First-principles data

| Compound | System | Functional | Result |
|---|---|---|---|
| neutral Co atom interacting with a neutral Zr atom in vacuum | lowest electronic state found | scalar-relativistic r2SCAN | gap from the lowest to the next electron configuration found with the atoms 1.6 Å apart 0.11 eV; gap from the lowest to the next electron configuration found with the atoms 1.8 Å apart 0.10 eV |
| neutral Kr atom interacting with a neutral Sn atom in vacuum | lowest electronic state found | scalar-relativistic r2SCAN | gap from the lowest to the next electron configuration found with the atoms 0.35 Å apart 0.16 eV; gap from the lowest to the next electron configuration found with the atoms 0.4 Å apart 0.05 eV; gap from the lowest to the next electron configuration found with the atoms 0.45 Å apart 0.77 eV; gap from the lowest to the next electron configuration found with the atoms 0.6 Å apart 0.24 eV; gap from the lowest to the next electron configuration found with the atoms 0.7 Å apart 0.83 eV; gap from the lowest to the next electron configuration found with the atoms 2.8 Å apart 0.99 eV |
| neutral Tc atom interacting with a neutral Rh atom in vacuum | lowest electronic state found | scalar-relativistic r2SCAN | gap from the lowest to the next electron configuration found with the atoms 0.8 Å apart 0.62 eV; gap from the lowest to the next electron configuration found with the atoms 0.9 Å apart 0.45 eV; gap from the lowest to the next electron configuration found with the atoms 1 Å apart 0.22 eV; gap from the lowest to the next electron configuration found with the atoms 1.1 Å apart 0.07 eV; gap from the lowest to the next electron configuration found with the atoms 1.2 Å apart 0.15 eV; gap from the lowest to the next electron configuration found with the atoms 1.4 Å apart 0.12 eV |
| neutral Ir atom interacting with a neutral Pb atom in vacuum | lowest electronic state found | scalar-relativistic r2SCAN | gap from the lowest to the next electron configuration found with the atoms 0.45 Å apart 0.81 eV; gap from the lowest to the next electron configuration found with the atoms 0.5 Å apart 0.35 eV; gap from the lowest to the next electron configuration found with the atoms 0.6 Å apart 0.64 eV; gap from the lowest to the next electron configuration found with the atoms 1 Å apart 0.77 eV; gap from the lowest to the next electron configuration found with the atoms 1.1 Å apart 0.42 eV; gap from the lowest to the next electron configuration found with the atoms 1.2 Å apart 0.74 eV |
| neutral K atom interacting with a neutral Kr atom in vacuum | lowest electronic state found | scalar-relativistic r2SCAN | gap from the lowest to the next electron configuration found with the atoms 1.3 Å apart 0.56 eV |
| neutral Si atom interacting with a neutral Mo atom in vacuum | lowest electronic state found | scalar-relativistic r2SCAN | gap from the lowest to the next electron configuration found with the atoms 1.1 Å apart 0.48 eV; gap from the lowest to the next electron configuration found with the atoms 1.2 Å apart 0.53 eV; gap from the lowest to the next electron configuration found with the atoms 1.3 Å apart 0.13 eV; gap from the lowest to the next electron configuration found with the atoms 1.4 Å apart 0.31 eV; gap from the lowest to the next electron configuration found with the atoms 1.5 Å apart 0.28 eV; gap from the lowest to the next electron configuration found with the atoms 1.6 Å apart 0.20 eV |
| neutral Sc atom interacting with a neutral In atom in vacuum | lowest electronic state found | scalar-relativistic r2SCAN | gap from the lowest to the next electron configuration found with the atoms 1 Å apart 0.88 eV; gap from the lowest to the next electron configuration found with the atoms 1.1 Å apart 0.72 eV; gap from the lowest to the next electron configuration found with the atoms 1.2 Å apart 0.36 eV; gap from the lowest to the next electron configuration found with the atoms 1.3 Å apart 0.14 eV; gap from the lowest to the next electron configuration found with the atoms 1.4 Å apart 0.17 eV; gap from the lowest to the next electron configuration found with the atoms 1.5 Å apart 0.10 eV |
| an isolated pair of neutral W and Au atoms | lowest electronic state found | scalar-relativistic r2SCAN | gap from the lowest to the next electron configuration found with the atoms 0.45 Å apart 0.13 eV; gap from the lowest to the next electron configuration found with the atoms 0.6 Å apart 0.71 eV; gap from the lowest to the next electron configuration found with the atoms 0.7 Å apart 0.06 eV; gap from the lowest to the next electron configuration found with the atoms 0.8 Å apart 0.54 eV; gap from the lowest to the next electron configuration found with the atoms 0.9 Å apart 0.80 eV; gap from the lowest to the next electron configuration found with the atoms 1 Å apart 0.78 eV |
| neutral Rh atom interacting with a neutral In atom in vacuum | lowest electronic state found | scalar-relativistic r2SCAN | gap from the lowest to the next electron configuration found with the atoms 0.35 Å apart 0.69 eV; gap from the lowest to the next electron configuration found with the atoms 0.4 Å apart 0.08 eV; gap from the lowest to the next electron configuration found with the atoms 0.45 Å apart 0.58 eV; gap from the lowest to the next electron configuration found with the atoms 0.6 Å apart 0.62 eV; gap from the lowest to the next electron configuration found with the atoms 0.9 Å apart 0.36 eV; gap from the lowest to the next electron configuration found with the atoms 1 Å apart 0.65 eV |
| neutral Cl atom interacting with a neutral Hf atom in vacuum | lowest electronic state found | scalar-relativistic r2SCAN | gap from the lowest to the next electron configuration found with the atoms 0.35 Å apart 0.07 eV; gap from the lowest to the next electron configuration found with the atoms 0.9 Å apart 0.58 eV; gap from the lowest to the next electron configuration found with the atoms 1 Å apart 0.68 eV; gap from the lowest to the next electron configuration found with the atoms 1.1 Å apart 0.61 eV; gap from the lowest to the next electron configuration found with the atoms 1.2 Å apart 0.13 eV; gap from the lowest to the next electron configuration found with the atoms 1.3 Å apart 0.47 eV |
| neutral Mn atom interacting with a neutral Br atom in vacuum | lowest electronic state found | scalar-relativistic r2SCAN | gap from the lowest to the next electron configuration found with the atoms 0.25 Å apart 0.22 eV; gap from the lowest to the next electron configuration found with the atoms 0.3 Å apart 0.02 eV; gap from the lowest to the next electron configuration found with the atoms 0.35 Å apart 0.55 eV; gap from the lowest to the next electron configuration found with the atoms 0.4 Å apart 0.14 eV; gap from the lowest to the next electron configuration found with the atoms 0.45 Å apart 0.32 eV; gap from the lowest to the next electron configuration found with the atoms 0.5 Å apart 0.33 eV |
| neutral Ni atom interacting with a neutral Se atom in vacuum | lowest electronic state found | scalar-relativistic r2SCAN | gap from the lowest to the next electron configuration found with the atoms 0.35 Å apart 0.42 eV; gap from the lowest to the next electron configuration found with the atoms 0.4 Å apart 0.67 eV; gap from the lowest to the next electron configuration found with the atoms 0.45 Å apart 0.05 eV; gap from the lowest to the next electron configuration found with the atoms 1 Å apart 0.03 eV; gap from the lowest to the next electron configuration found with the atoms 1.1 Å apart 0.01 eV; gap from the lowest to the next electron configuration found with the atoms 1.2 Å apart 0.70 eV |
| neutral Y atom interacting with a neutral Tc atom in vacuum | lowest electronic state found | scalar-relativistic r2SCAN | gap from the lowest to the next electron configuration found with the atoms 0.35 Å apart 0.99 eV; gap from the lowest to the next electron configuration found with the atoms 0.4 Å apart 0.24 eV; gap from the lowest to the next electron configuration found with the atoms 0.45 Å apart 0.23 eV; gap from the lowest to the next electron configuration found with the atoms 0.5 Å apart 0.23 eV; gap from the lowest to the next electron configuration found with the atoms 0.6 Å apart 0.98 eV; gap from the lowest to the next electron configuration found with the atoms 1.6 Å apart 0.65 eV |
| neutral Ti atom interacting with a neutral Te atom in vacuum | lowest electronic state found | scalar-relativistic r2SCAN | gap from the lowest to the next electron configuration found with the atoms 1.3 Å apart 0.17 eV; gap from the lowest to the next electron configuration found with the atoms 1.4 Å apart 0.36 eV; gap from the lowest to the next electron configuration found with the atoms 1.5 Å apart 0.04 eV; gap from the lowest to the next electron configuration found with the atoms 1.6 Å apart 0.26 eV; gap from the lowest to the next electron configuration found with the atoms 1.8 Å apart 0.82 eV; gap from the lowest to the next electron configuration found with the atoms 2.2 Å apart 0.87 eV |
| neutral Nb atom interacting with a neutral Rh atom in vacuum | lowest electronic state found | scalar-relativistic r2SCAN | gap from the lowest to the next electron configuration found with the atoms 1.6 Å apart 0.22 eV; gap from the lowest to the next electron configuration found with the atoms 1.8 Å apart 0.40 eV; gap from the lowest to the next electron configuration found with the atoms 2 Å apart 0.50 eV |
| an isolated pair of neutral Cu and Zr atoms | lowest electronic state found | scalar-relativistic r2SCAN | gap from the lowest to the next electron configuration found with the atoms 1.3 Å apart 0.31 eV; gap from the lowest to the next electron configuration found with the atoms 1.4 Å apart 0.20 eV; gap from the lowest to the next electron configuration found with the atoms 1.5 Å apart 0.24 eV; gap from the lowest to the next electron configuration found with the atoms 1.6 Å apart 0.24 eV; gap from the lowest to the next electron configuration found with the atoms 1.8 Å apart 0.03 eV; gap from the lowest to the next electron configuration found with the atoms 2 Å apart 0.02 eV |
| neutral S atom interacting with a neutral Mn atom in vacuum | lowest electronic state found | scalar-relativistic r2SCAN | gap from the lowest to the next electron configuration found with the atoms 1.2 Å apart 0.37 eV; gap from the lowest to the next electron configuration found with the atoms 1.3 Å apart 0.34 eV; gap from the lowest to the next electron configuration found with the atoms 1.4 Å apart 0.46 eV; gap from the lowest to the next electron configuration found with the atoms 1.5 Å apart 0.68 eV; gap from the lowest to the next electron configuration found with the atoms 1.6 Å apart 0.93 eV |
| neutral Ca atom interacting with a neutral V atom in vacuum | lowest electronic state found | scalar-relativistic r2SCAN | gap from the lowest to the next electron configuration found with the atoms 1.2 Å apart 0.55 eV; gap from the lowest to the next electron configuration found with the atoms 1.3 Å apart 0.38 eV; gap from the lowest to the next electron configuration found with the atoms 1.4 Å apart 0.09 eV; gap from the lowest to the next electron configuration found with the atoms 1.5 Å apart 0.21 eV; gap from the lowest to the next electron configuration found with the atoms 1.6 Å apart 0.47 eV; gap from the lowest to the next electron configuration found with the atoms 1.8 Å apart 0.75 eV |
| neutral Mo atom interacting with a neutral Os atom in vacuum | lowest electronic state found | scalar-relativistic r2SCAN | gap from the lowest to the next electron configuration found with the atoms 0.8 Å apart 0.34 eV; gap from the lowest to the next electron configuration found with the atoms 0.9 Å apart 0.70 eV; gap from the lowest to the next electron configuration found with the atoms 1 Å apart 0.51 eV; gap from the lowest to the next electron configuration found with the atoms 1.1 Å apart 0.20 eV; gap from the lowest to the next electron configuration found with the atoms 1.2 Å apart 0.01 eV; gap from the lowest to the next electron configuration found with the atoms 1.3 Å apart 0.32 eV |
| an isolated pair of neutral Sr and Hg atoms | lowest electronic state found | scalar-relativistic r2SCAN | gap from the lowest to the next electron configuration found with the atoms 2.8 Å apart 0.33 eV; gap from the lowest to the next electron configuration found with the atoms 3 Å apart 0.55 eV; gap from the lowest to the next electron configuration found with the atoms 3.25 Å apart 0.78 eV; gap from the lowest to the next electron configuration found with the atoms 3.5 Å apart 0.97 eV |
| neutral Mn atom interacting with a neutral Ta atom in vacuum | lowest electronic state found | scalar-relativistic r2SCAN | gap from the lowest to the next electron configuration found with the atoms 0.8 Å apart 0.71 eV; gap from the lowest to the next electron configuration found with the atoms 0.9 Å apart 0.92 eV; gap from the lowest to the next electron configuration found with the atoms 1 Å apart 0.91 eV; gap from the lowest to the next electron configuration found with the atoms 1.1 Å apart 0.83 eV; gap from the lowest to the next electron configuration found with the atoms 1.2 Å apart 0.79 eV; gap from the lowest to the next electron configuration found with the atoms 1.3 Å apart 0.83 eV |
| neutral Mn atom interacting with a neutral Nb atom in vacuum | lowest electronic state found | scalar-relativistic r2SCAN | gap from the lowest to the next electron configuration found with the atoms 0.35 Å apart 0.54 eV; gap from the lowest to the next electron configuration found with the atoms 0.4 Å apart 0.03 eV; gap from the lowest to the next electron configuration found with the atoms 0.45 Å apart 0.31 eV; gap from the lowest to the next electron configuration found with the atoms 0.5 Å apart 0.75 eV; gap from the lowest to the next electron configuration found with the atoms 0.6 Å apart 0.13 eV; gap from the lowest to the next electron configuration found with the atoms 1.1 Å apart 0.87 eV |
| neutral Mo atom interacting with a neutral Te atom in vacuum | lowest electronic state found | scalar-relativistic r2SCAN | gap from the lowest to the next electron configuration found with the atoms 0.45 Å apart 0.29 eV; gap from the lowest to the next electron configuration found with the atoms 0.6 Å apart 0.65 eV; gap from the lowest to the next electron configuration found with the atoms 0.9 Å apart 0.24 eV; gap from the lowest to the next electron configuration found with the atoms 1 Å apart 0.52 eV; gap from the lowest to the next electron configuration found with the atoms 1.1 Å apart 0.40 eV; gap from the lowest to the next electron configuration found with the atoms 1.2 Å apart 0.06 eV |
| neutral Ca atom interacting with a neutral Xe atom in vacuum | lowest electronic state found | scalar-relativistic r2SCAN | gap from the lowest to the next electron configuration found with the atoms 1.5 Å apart 0.02 eV; gap from the lowest to the next electron configuration found with the atoms 1.6 Å apart 0.53 eV; gap from the lowest to the next electron configuration found with the atoms 2.4 Å apart 0.97 eV |
| neutral He atom interacting with a neutral Zr atom in vacuum | lowest electronic state found | scalar-relativistic r2SCAN | gap from the lowest to the next electron configuration found with the atoms 1.4 Å apart 0.38 eV; gap from the lowest to the next electron configuration found with the atoms 1.5 Å apart 0.45 eV; gap from the lowest to the next electron configuration found with the atoms 1.6 Å apart 0.50 eV; gap from the lowest to the next electron configuration found with the atoms 1.8 Å apart 0.55 eV; gap from the lowest to the next electron configuration found with the atoms 2 Å apart 0.42 eV; gap from the lowest to the next electron configuration found with the atoms 2.2 Å apart 0.30 eV |
| system of two uncharged As atoms in free space | lowest electronic state found | scalar-relativistic r2SCAN | gap from the lowest to the next electron configuration found with the atoms 0.45 Å apart 0.73 eV; gap from the lowest to the next electron configuration found with the atoms 0.5 Å apart 0.66 eV; gap from the lowest to the next electron configuration found with the atoms 0.6 Å apart 0.06 eV; gap from the lowest to the next electron configuration found with the atoms 0.7 Å apart 0.65 eV |
| neutral Y atom interacting with a neutral Re atom in vacuum | lowest electronic state found | scalar-relativistic r2SCAN | gap from the lowest to the next electron configuration found with the atoms 2.2 Å apart 0.47 eV |
| neutral B atom interacting with a neutral Co atom in vacuum | lowest electronic state found | scalar-relativistic r2SCAN | gap from the lowest to the next electron configuration found with the atoms 0.35 Å apart 0.05 eV; gap from the lowest to the next electron configuration found with the atoms 0.4 Å apart 0.02 eV; gap from the lowest to the next electron configuration found with the atoms 0.45 Å apart 0.09 eV; gap from the lowest to the next electron configuration found with the atoms 0.5 Å apart 0.14 eV; gap from the lowest to the next electron configuration found with the atoms 0.6 Å apart 0.08 eV; gap from the lowest to the next electron configuration found with the atoms 0.7 Å apart 0.49 eV |
| neutral Rh atom interacting with a neutral Lu atom in vacuum | lowest electronic state found | scalar-relativistic r2SCAN | gap from the lowest to the next electron configuration found with the atoms 1.5 Å apart 0.75 eV; gap from the lowest to the next electron configuration found with the atoms 1.6 Å apart 0.94 eV |
| neutral Cs atom interacting with a neutral Os atom in vacuum | lowest electronic state found | scalar-relativistic r2SCAN | gap from the lowest to the next electron configuration found with the atoms 0.4 Å apart 0.67 eV; gap from the lowest to the next electron configuration found with the atoms 0.5 Å apart 0.96 eV; gap from the lowest to the next electron configuration found with the atoms 0.6 Å apart 0.39 eV; gap from the lowest to the next electron configuration found with the atoms 0.7 Å apart 0.75 eV; gap from the lowest to the next electron configuration found with the atoms 0.8 Å apart 0.46 eV; gap from the lowest to the next electron configuration found with the atoms 0.9 Å apart 0.92 eV |
| an isolated pair of neutral Pd and Hf atoms | lowest electronic state found | scalar-relativistic r2SCAN | gap from the lowest to the next electron configuration found with the atoms 0.4 Å apart 0.43 eV; gap from the lowest to the next electron configuration found with the atoms 0.45 Å apart 0.03 eV; gap from the lowest to the next electron configuration found with the atoms 0.5 Å apart 0.36 eV; gap from the lowest to the next electron configuration found with the atoms 0.6 Å apart 0.14 eV; gap from the lowest to the next electron configuration found with the atoms 0.7 Å apart 0.67 eV; gap from the lowest to the next electron configuration found with the atoms 0.8 Å apart 0.27 eV |
| neutral Se atom interacting with a neutral Sn atom in vacuum | lowest electronic state found | scalar-relativistic r2SCAN | gap from the lowest to the next electron configuration found with the atoms 0.8 Å apart 0.50 eV; gap from the lowest to the next electron configuration found with the atoms 0.9 Å apart 0.93 eV |